Simulation summary

DD-r²SCAN run on wurtzite GaN (P6_3mc), pair made of an O dopant on a N site and the N vacancy, ground-state structure at each charge state q (remark: not checked against measurements) finished: algebraically smallest eigenvalue of Pij, the elastic dipole tensor, in the 0 charge state (positive if the crystal expands) = -9.4 eV, intermediate eigenvalue of the elastic dipole tensor in charge state 0 (positive for lattice expansion) = -7.2 eV, largest principal value of the elastic dipole tensor in charge state 0 (positive for lattice expansion) = 10.3 eV
PBEsol run on C54 TiSi2 (Fddd), vacancy of Si (remark: not checked against measurements) finished: P_min, lowest principal value of the elastic dipole tensor Pij (P > 0 for expansion) = -2.4 eV, middle principal value of the elastic dipole tensor Pij (positive = expands the crystal) = -1.7 eV, largest principal value of the elastic dipole tensor (positive for lattice expansion) = 1.5 eV
DD-r²SCAN run on zinc-blende ZnS (F-43m), N on S's site, in its lowest form at each charge (remark: not checked against measurements) finished: algebraically smallest eigenvalue of Pij, the elastic dipole tensor, in the 0 charge state (positive if the crystal expands) = -5.0 eV, intermediate eigenvalue of the elastic dipole tensor in charge state 0 (positive for lattice expansion) = -5.0 eV, largest principal value of the elastic dipole tensor in charge state 0 (positive for lattice expansion) = -2.9 eV
HSEsol run on wurtzite AlN (P63mc), Mg on Al's site next to O on N's site, in its lowest form at each charge (remark: not checked against measurements) finished: lowest eigenvalue of the elastic dipole tensor in charge state +1, with the Fermi level at the VBM (positive for lattice expansion) = 3.5 eV, intermediate principal value of the elastic dipole tensor (positive = expansive) for charge state +1, Fermi level at the VBM = 3.8 eV, most positive principal value of the elastic dipole tensor for charge state +1, Fermi level pinned at the VBM (positive for an expansive defect) = 7.1 eV